r²SCAN run on Zn2STe (space group R3m, #160) finished: formation energy from the elements = -0.69 eV per atom
PET-OMAD-S (machine-learned potential) run on Zr6RuPt2Si6 (zirconium ruthenium platinum silicide) (space group Immm, #71) finished: formation energy from the elements = -1.07 eV per atom
HSE run on zirconium orthogermanate (space group I4_1/amd, #141) finished: formation energy from the elements = -2.72 eV per atom
r²SCAN run on Ba2Ag6In (space group P-3m1) finished: formation energy from the elements = -0.21 eV per atom
r2SCAN+D3(BJ)-ATM run on intermetallic Y3ScAl4 (space group P4/mmm, #123) finished: formation energy from the elements = -0.47 eV per atom
r²SCAN run on TiSi3C4 (space group P3m1, #156) finished: formation energy from the elements = -0.31 eV per atom
vdW-DF-cx run on Hf4Pt4AlInSb2 (space group I-4) finished: formation energy from the elements = -0.89 eV per atom
GGA-PBEsol run on Mg3SbAs5 (space group Cc) finished: formation energy from the elements = -0.25 eV per atom
r2SCAN+D3(BJ)+SOC run on BaPdSb2 (barium palladium antimonide) (space group Cmcm, #63) (remark: doubtful: it includes the strain energy of another functional's geometry) finished: formation energy from the elements = -0.91 eV per atom
HSE run on δ-strontium metasilicate (remark: doubtful: it includes the strain energy of another functional's geometry) finished: formation energy from the elements = -3.15 eV per atom; vs experimental value: SrSiO3 (C2/c): formation enthalpy = -390.09 kcal/mol (298 K)
HSE run on Y5SnS4 (yttrium tin sulfide) (space group I4/m, #87) (remark: doubtful: it includes the strain energy of another functional's geometry) finished: formation energy from the elements = -1.91 eV per atom
GGA-PBEsol run on intermetallic Sc2HfIn3 (space group P4/mmm, #123) finished: formation energy from the elements = -0.40 eV per atom